Formula & Symmetry & Case & Method & Density of states N(E) averaged over approximately E$_{F}$ ± 0.2 eV [states/eV per atom] & Spin polarization near E$_{F}$ [%] & Largest local magnetic moment (spin contribution) [μ_B] \\
\hline
trigonal V$_{2}$NbSe$_{4}$Te$_{2}$ & P3m1, no. 156 & ferromagnetic & MS-B86bl & 0.455 & 12.69 & 1.166 \\